Calculated properties

Crystal, Symmetry, Method, Result
VAg2RbO4, I-42m, DFT (r2SCAN), theoretical band-gap energy 1.74 eV
NiCoFeMn2, Cmmm, DFT (r2SCAN), formation energy from the elements -0.16 eV/atom